Compound  Method  Atoms-in-molecules (AIM) charge of the central Ti atom [e]
gaseous TiCpH(NMe2)2  PBE0-D3(BJ)  1.94